Calculated properties

According to HSE06, Li at the Si position in 3C-SiC (net charge: -1, number of unpaired electrons: 2) (remark: rough, as its electronic state depends on the k-points) has a shortest Li–C interatomic distance of 1.97 Å, a bond-stretching force constant k between Li and its nearest C neighbor of 4.6 eV/Å², an interatomic distance r_Li–C (2nd nearest C) of 1.98 Å, a Li–C stretching force constant for the 2nd nearest C atom of 3.7 eV/Å², a d(Li–C) for the 3rd–4th nearest C atoms of 2.13 Å and a spring constant for stretching between lithium and the 3rd to 4th closest carbon atoms of 2.1 eV/Å².